Calculated properties

| Compound | System | Theory | Ta-Br distance (breaking bond) [Å] | Ta-Br Mayer bond order (breaking bond) | H-F distance (breaking bond) [Å] | H-F Mayer bond order (breaking bond) | Ta-F distance (forming bond) [Å] | Ta-F Mayer bond order (forming bond) |
|---|---|---|---|---|---|---|---|---|
| gas-phase TS for protolytic formation of TaBr3F2 from TaBr4F and HF with release of HBr | singlet path | ωB97X-D3(BJ) | 2.75 | 0.54 | 1.24 | 0.34 | 2.07 | 0.58 |